Computed values

We ran PBEsol on HSE06 geometries on the Ga-Te pair (Ga_Si–Te_Si) in diamond cubic Si in Fd-3m, No. 227 (charge 0, spin 1/2, about C3v symmetry, nucleus: Te with 3 Si at 2.61 to 2.62 Å and 1 Ga at 2.72 Å, part of the defect, 2.61 Å from the atom with the most spin) (remark: the cell is far too small for this state; sensitive to the k-mesh; the isotropic part lacks core polarization; in a test radical the isotropic part was over 25% off the all-electron value) and found that its isotropic ¹²⁵Te hyperfine coupling a is -1828 MHz and its axial ¹²⁵Te hyperfine coupling b (A∥ = a + 2b) is -16.0 MHz.